compound & functional & result \\
\hline
Ca in 250 nm of Ga21In15N36, doped to 3e16 cm⁻³ & HSE06 with charge correction, band edges from PBE+U corrected to HSE06 & transition level referenced to the VBM 0.4775 eV \\
strontium in Ga26In10N36 of thickness 25 nm & VASP (PBE+U) & transition level referenced to the VBM 0.7844 eV; base-10 logarithm of the SRH lifetime τ_SRH -3.71 s; base-10 logarithm of the internal quantum efficiency at 10 A·cm⁻² 1.95 % \\
C in a 400 nm thick Ga18In18N36 layer doped to 3 × 10¹⁶ cm⁻³ & VASP (HSE06 on PBE+U geometries) & transition level referenced to the VBM 0.8991 eV; base-10 logarithm of the SRH lifetime τ_SRH -8.78 s; voltage under open-circuit conditions 1.13 V; decimal logarithm of the dark-current density J_d -11.1 A/cm² \\
impurity atom of calcium in the Al10Ga26N36 lattice & VASP (PBE+U) & transition level referenced to the VBM 0.9006 eV; log10 of the hole-capture rate coefficient -6.26 cm³/s; luminescence photon energy 2.44 eV; electron radiative capture coefficient 0.185 10⁻¹³ cm³/s \\
(Ca, S) pair in the GaN host & VASP (PBE+U) & transition level referenced to the VBM 0.5630 eV; classical barrier for hole capture 0.0162 eV; log10 of the hole-capture rate coefficient -6.67 cm³/s; luminescence photon energy 2.31 eV \\
barium in Ga22In14N36 of thickness 4 nm & VASP (HSE06 on PBE+U geometries) & transition level referenced to the VBM 1.104 eV; classical barrier for electron capture 0.0520 eV; base-10 logarithm of the SRH lifetime τ_SRH -9.39 s; η_int at 1000 A/cm² 2.76 % \\
Ca–P in 8 nm of Al1Ga18In17N36 & VASP (HSE06 on PBE+U geometries) & transition level referenced to the VBM 0.8284 eV; classical barrier for electron capture 0.132 eV; base-10 logarithm of the SRH lifetime τ_SRH -8.30 s; η_int at 1000 A/cm² 30.8 % \\
Mg in Al12Ga24N36 & VASP (PBE+U) & transition level referenced to the VBM 0.3891 eV; log10 of the hole-capture rate coefficient -4.73 cm³/s; luminescence photon energy 3.03 eV; electron radiative capture coefficient 0.601 10⁻¹³ cm³/s \\